Calculated properties

At the PBEsol on r²SCAN+rVV10 geometries level, a t-Hf0.5Zr0.5O2 (101) slab in vacuum (P42/nmc, 6 cation layers) (indexed on a 3.6 × 3.6 × 5.2 Å cell, Hf and Zr in alternate planes, bare, 2 Dy for Hf and 1 O vacancy per 45 Å² cell, dopants in the outermost cation layer) (remark: the same calculation in r2SCAN+rVV10 missed its lab check; the doped film is only metastable; the doped film is only metastable with the dopants in the middle; includes a rearrangement of a face with the dopants in the middle) shows an energy change on moving Dy from the film's middle to the site, negative if favorable of -0.532 eV per Dy.